compound  space group  system  method  remark  result
Ag2MgGeTeS3  Cc  -  PBEsol  -  mean distance from S to its 4 nearest neighbours 2.441 Å; mean distance from Te to its 4 nearest neighbours 2.727 Å
Ga2AlP3(100) surface  I-4m2  3.9 Å thick film  PBEsol  -  mean distance to the nearest neighbour 2.286 Å; distance between the film's outermost nuclei 3.385 Å; shortest distance between two atoms 2.281 Å
Sn4Ge3  C2/m  (001) surface, 12.3 Å film  PBE  -  computed band gap 0.00 eV
YNiSi3(100) surface  Cmmm  5.8 Å thick film  r2SCAN  doubtful: it includes the strain energy of another functional's geometry  surface energy 1.64 J/m2